Simulation summary

* CaNiPd₆(311) [Fm3̄m, no. 225]: r²SCAN surface formation energy 1.40 J/m^2
* ordered BeTe₀.₅Se₀.₅ [P4/nmm, no. 129]: r2SCAN+rVV10 calculated density 3.77 g/cm³, decomposition energy ΔEd (compound minus competing phases) 192 meV/atom, cohesive energy Ec 3.76 eV atom⁻¹
* Cu2HgSn2O4 [Pm]: r2SCAN+rVV10 calculated VBM–CBM gap 0.00 eV
* ordered In₀.₅Ga₀.₅VO₃ [Pnma, no. 62]: r2SCAN+U largest site-resolved magnetic moment 1.44 μB, saturation magnetization 0.00 T, energy of the lowest non-ferromagnetic order relative to the ferromagnetic state -15 meV per magnetic atom
* Nb₂SiO₇ [P4/mbm, no. 127]: r2SCAN+rVV10 calculated VBM–CBM gap 2.09 eV
* Mo4Co4Si7 [I4/mmm], no spin: r²SCAN average volume per atom 12.2 Å³/atom
* ReCoB [Pnma, no. 62]: r²SCAN calculated density 14.48 g/cm³, decomposition energy ΔEd (compound minus competing phases) 27 meV/atom, cohesive energy Ec 6.37 eV atom⁻¹, DOS at the Fermi level 0.62 per eV per atom
* Bi₄O₅S [Ccc2, no. 37]: r2SCAN+rVV10 average volume per atom 17.3 Å³/atom